Simulation summary

[r2SCAN+U] CdNi3XeO8 [R-3m]: formation energy = -0.41 eV/atom
[r2SCAN] ordered In0.5Al1.5O3 [P-1]: formation energy = -2.87 eV/atom
[r2SCAN+rVV10] In2SnO5 [Pbcn]: formation energy = -1.80 eV/atom
[r2SCAN] SrW5Si3 [Pmma]: formation energy = -0.14 eV/atom
[r2SCAN+rVV10] LiOH·H2O [C2/m]: formation energy = -1.39 eV/atom; vs lab value: formation enthalpy -788.01 kJ/mol for LiOH(H2O) (298.15 K)
[r2SCAN] MnZr3N5 [P21/c]: formation energy = -1.52 eV/atom
[r2SCAN] AgGe4As3 [P-43m]: formation energy = 0.17 eV/atom
[r2SCAN] EuYBiAuO6 [P-1]: formation energy = -2.17 eV/atom